Q: What does PBEsol on r2SCAN geometries give for Re migration by the vacancy mechanism in Ni2Si (Pnma) (on Ni's site, paired with a vacancy of Ni, axes b < a < c) (remark: not checked against measurements; activation energies built on it missed their lab check)?
A: The migration barrier (along [010]) is 1.79 eV, the upper bound on the migration barrier (within the (100) plane) is 2.49 eV, the upper bound on the migration barrier (in all three dimensions) is 2.82 eV and the top of the highest hop in which the guest moves (above the lowest guest-vacancy pair) is 1.79 eV.

Q: What does optB86b-vdW on r2SCAN geometries give for Ni migration by the interstitial mechanism in RuSi (Pm-3m) (remark: not checked against measurements)?
A: The migration barrier (in all three dimensions) is 0.39 eV and the solution energy at the highest saddle (against bulk Ni) is 5.62 eV.